DFT results

crystal & space group & method & remark & result \\
\hline
junction between Si and Si1−xGex (x = 0.78125) on a (001) Si0.6875Ge0.3125 substrate & - & HSE06 + spin-orbit coupling & - & conduction band step from Si to Si0.21875Ge0.78125 0.483 eV; valence band step from Si0.21875Ge0.78125 to Si -0.660 eV; theoretical energy gap of Si 0.918 eV; theoretical energy gap of Si0.21875Ge0.78125 0.741 eV \\
LaScO3(100)/CuBSe2(101) & - & r2SCAN+rVV10 & - & ideal work of separation 1.15 J m⁻²; closest atomic contact across the interface 1.33 Å; potential step due to the interface dipole -1.40 eV \\
AlB2-type YSi2(11-20)/InSe(0001) [P63/mmc] & - & r2SCAN+rVV10 & this method failed a lab check: work of separation & ideal work of separation 0.502 J m⁻² \\
film of Ti3Al on a-SiO2 & - & r2SCAN with HSE06 band edges & a learned potential made the glass; doubtful & p-type SBH 5.28 eV \\
monolayer BiOCl on TaN(110) & - & r2SCAN+rVV10 with HSE06 band edges & the sheet didn't stay whole; this method failed a lab check: a barrier's change between two contacts, against spectra & p-type SBH 3.68 eV \\
Bi2OS2(001)/PtF4(010) & - & r2SCAN+rVV10 & - & ideal work of separation 0.732 J m⁻²; closest atomic contact across the interface 2.64 Å; potential step due to the interface dipole -4.05 eV \\
monolayer PtSTe stacked on monolayer GeSe & - & r2SCAN+rVV10 with HSE06 band edges & this method failed a lab check: barrier for holes & valence band step from PtSTe to GeSe 0.0208 eV \\
LaSi2/InAlAs2(110) contact & - & r2SCAN with HSE06 band edges & this method failed a lab check: a barrier's change between two contacts on one III–V crystal; this method failed a lab check: a barrier's change between two nitrides or other such compounds on Si or Ge & n-type SBH 0.333 eV; p-type SBH 1.03 eV \\
NbTe4(100)/ZnSnAs2(110) & - & r2SCAN+rVV10 & this method failed a lab check: work of separation & ideal work of separation 0.441 J m⁻² \\
P-43n Ag3PO4(110) on F-43m AlSb(110) & - & r2SCAN+rVV10 & - & ideal work of separation 1.73 J m⁻²; closest atomic contact across the interface 1.74 Å; potential step due to the interface dipole 0.000564 eV \\
Pd2TlSe3 bilayer & - & r2SCAN+rVV10 & - & W_sep 0.523 J m⁻²; shear stiffness Ks 32.8 GPa/nm; interlayer gap between outermost atomic planes 1.64 Å \\
MgCu2(100) contact on Cu3TaSe4(100) & - & r2SCAN+rVV10 with HSE06 band edges & this method failed a lab check: a barrier's change between two metals on one substrate & n-type SBH 0.743 eV; p-type SBH 1.65 eV \\
P63/mmc Co(0001) on Fm-3m TiC(100) & - & r2SCAN+rVV10 & - & ideal work of separation 3.38 J m⁻²; closest atomic contact across the interface 2.10 Å; Φ(Co) − Φ(TiC) 0.479 eV \\
PbSnO3/Sr0.5Ca0.5SnO3 on PbSnO3(001) & - & a dielectric-dependent hybrid + spin-orbit coupling & this method failed a lab check: barrier for electrons & conduction band step from PbSnO3 to Sr0.5Ca0.5SnO3 0.0457 eV \\
MgBa2AsP & #36 & r2SCAN & - & formation enthalpy -1.23 eV atom⁻¹ \\
Pt2Ge(10-10)/Cu(110) & - & r2SCAN+rVV10 & - & ideal work of separation 3.18 J m⁻²; closest atomic contact across the interface 2.28 Å; Φ(Pt2Ge) − Φ(Cu) 0.542 eV \\
BaAs2P & #12 & HSE06 & - & theoretical min. direct gap 0.46 eV; theoretical Eg (with SOC) 0.34 eV \\
Li(110)/Cu(100), fit 4 & - & r2SCAN+rVV10 & - & ideal work of separation 2.01 J m⁻²; closest atomic contact across the interface 2.46 Å; Φ(Li) − Φ(Cu) -1.33 eV \\
Nb(110)/Zr(0001) & - & r2SCAN+rVV10 & - & ideal work of separation 3.96 J m⁻²; closest atomic contact across the interface 2.72 Å; Φ(Nb) − Φ(Zr) 0.302 eV \\
Mo3Ti & #71 & r2SCAN & - & modulus of rigidity (G) 86 GPa; elastic modulus (E) 230 GPa \\
P-3m1 CaCd2P2(0001) on P63/mmc WSe2(0001) & - & r2SCAN+rVV10 & - & ideal work of separation 0.404 J m⁻²; closest atomic contact across the interface 2.99 Å; potential step due to the interface dipole 0.222 eV \\
GeH on ZrNBr & - & r2SCAN+rVV10 & - & interlayer binding energy per unit area 8.64 meV Å⁻²; d_interlayer 2.70 Å; interface dipole barrier 0.0518 eV \\
Pm-3m Ca3SnO(100) on Fm-3m HoN(100) & - & r2SCAN+rVV10 with HSE06 band edges & 4f levels left out & valence band step from HoN to Ca3SnO 1.71 eV; conduction band step from HoN to Ca3SnO 1.12 eV \\
W on Ge(110) & - & r2SCAN & - & specific interfacial energy 1.94 J m⁻² \\